| crystal | symmetry | theory | calculated Eg [eV] |
|---|---|---|---|
| Hg2Zn3Se5 | R3m | HSE06 | 0.69 |